Simulation summary

Sr4Mg3 (I4/mmm); r²SCAN; energy of formation: 0.0 eV per atom
Pt5Cd3 (P4/mmm); BEEF-vdW; energy of formation: -0.2 eV per atom
La5Os2Si2Sb2O3Br (Amm2); r2SCAN+rVV10; energy of formation: -2.1 eV per atom
Be4TiN4 (P2/c); r²SCAN; energy of formation: -1.2 eV per atom
YZnWO5 (Pbam); r²SCAN; energy of formation: -2.6 eV per atom
Lu2Ir3Al9 (Cmcm); r²SCAN; energy of formation: -0.9 eV per atom
Bi2GeTeO8 (P2/c); r²SCAN; energy of formation: -1.4 eV per atom
Li2ZrO3 (Cmcm); r²SCAN; energy of formation: -2.9 eV per atom [experiment: Li2ZrO3 (C2/c): formation enthalpy -1757.3 kJ/mol (298 K)]
Cu5O4(O2) (P-1); r2SCAN+U+rVV10; energy of formation: -0.6 eV per atom
AsON (Pmn21); r2SCAN+rVV10; energy of formation: -0.2 eV per atom
MgFe2Ir4Al (P4/mmm); r²SCAN; energy of formation: -0.5 eV per atom
V9SiO25 (P-1); r2SCAN+U; energy of formation: -2.3 eV per atom
AlSi23C23N (P3m1); r²SCAN; energy of formation: -0.3 eV per atom
Cu2NiGe (P-3m1); r²SCAN; energy of formation: 0.0 eV per atom
Li2CdSiO4 (I-42m); r²SCAN; energy of formation: -2.4 eV per atom
La2NF (Fd-3m); r²SCAN; energy of formation: -2.3 eV per atom
K3Yb(OH)6 (C2/c); r²SCAN; energy of formation: -1.7 eV per atom
Ti8Mo9Al47 (Pmmm); r²SCAN; energy of formation: -0.4 eV per atom
Ho2Co2Al (Immm); r²SCAN; energy of formation: -0.3 eV per atom
Bi2Mg4Al8Te13 (I-4); r2SCAN+rVV10; energy of formation: -0.6 eV per atom
Ra5Hg4As2 (P-3m1); r2SCAN+D4; energy of formation: -0.8 eV per atom
BiAlO3 (P21/c); r2SCAN+rVV10; energy of formation: -2.3 eV per atom
AgCuBeSiTe4 (Pc); HSE06+D3; energy of formation: -0.2 eV per atom
Al3Ge2 (P4132); r²SCAN; energy of formation: 0.3 eV per atom